Simulation summary

GGA-PBEsol run on CuAlBr4 (space group I-4) finished: CBM effective mass = 0.33 m_0
LAK run on Cs2HfClBr5 (space group I4mm), in the unit cell of Cs2TiClBr5 (remark: doubtful) finished: CBM effective mass = 1.50 m_0